Simulation summary

Al₂GaInO₆ in R3 | PBEsol | E<sub>form</sub> -2.4 eV atom⁻¹